Computed values

HfCuNaN2 [P-4m2] by GGA-PBE (remark: doubtful: the gap is so narrow that the bands may be inverted) -> harmonic mean of the directional hole effective masses 1.527 m₀
Al3Pt [P4/mmm] by GGA-PBEsol -> mean density of states in a window of roughly ±0.2 eV centred on EF 0.329 states/eV per atom, average Fermi velocity 8.420 10⁵ m/s
Sc2InGaO6 [R3], +3% uniaxial strain along [1-100], other dimensions held by r²SCAN -> average nearest-neighbor distance ⟨dNN⟩ 2.039 angstrom, minimum first-shell distance around Ga 1.964 angstrom, maximum distance from Ga to its first-shell neighbors 2.138 angstrom
SnBi2CdS6, 2D form by GGA-PBE (remark: doubtful: it includes the strain energy of another functional's geometry) -> enthalpy of formation -0.23 eV atom⁻¹
PdCo2HfSi4 [Pm] by GGA-PBE -> average volume per atom 13.9 Å^3/atom
Cu2Zr3Hf [P2/m], +1.5% shear strain between [001] and [010] by vdW-DF-cx -> calculated band gap Eg 0.00 eV
pyrite-type PtP2 [Pa-3] by HSE06@PBE -> calculated band gap Eg 1.67 eV
D023 Al3Hf, +2% uniaxial strain along [001], other dimensions held by GGA-PBEsol -> mean density of states in a window of roughly ±0.2 eV centred on EF 0.270 states/eV per atom, strain energy 4.165 meV/atom, uniaxial stress (+ tensile, − compressive) 4.104 GPa